Computed values

FeF4 [I-42m] was studied in r2SCAN+rVV10, where its theoretical E<sub>g</sub> equals 1.74 eV.